{"formula": "hydrogenated amorphous silicon carbonitride (a-SiCN:H, 39 at.% H, Si36N22C28H54 cell)", "case": "reaction Si-N + H2O → Si-OH + H-N of one molecule with one Si-N bond, at one 1.77 Å bond picked as typical, with the attacked Si bonded to 1 N and 3 C, and the leaving N to 3 Si at angles of 113° and 119° to the bond, in the product", "xc": "r2SCAN+rVV10", "remark": "the glass is a bond-switching model", "Bader charge of the attacked Si [e]": 2.88, "Bader charge of the leaving N [e]": -1.95, "Bader charge of the molecule's O [e]": -1.51, "Bader charge of the transferred H [e]": 0.42}
{"formula": "organosilicate glass (SiCOH) with two methyl groups to three Si (modelled as Si27C18O45H54)", "case": "reaction Si-O + H2 → Si-H + H-O of one molecule with one Si-O bond, at one 1.64 Å bond picked for a low transition state, with the attacked Si bonded to 3 O and 1 C, and the leaving O to 2 Si at an angle of 127° to the bond, in the product", "xc": "r2SCAN+rVV10", "remark": "the glass is a bond-switching model", "Bader charge of the attacked Si [e]": 3.02, "Bader charge of the leaving O [e]": -1.45, "Bader charge of the molecule's attacking H [e]": -0.68, "Bader charge of the transferred H [e]": 0.63}
{"formula": "hydrogenated amorphous silicon carbide (SiC:H) with 42% H (modelled as Si40C44H60)", "case": "reaction Si-Si + HCl → Si-Cl + H-Si of one molecule with one Si-Si bond, at one 2.4 Å bond picked for a low transition state, with the attacked Si bonded to 3 C and 1 Si, and the leaving Si to 3 C and 1 Si at angles of 96°, 101° and 118° to the bond, in the product", "xc": "r2SCAN+rVV10", "remark": "the glass is a bond-switching model; other bonds change too", "Bader charge of the attacked Si [e]": 2.71, "Bader charge of the leaving Si [e]": 2.70, "Bader charge of the molecule's Cl [e]": -0.73, "Bader charge of the transferred H [e]": -0.76}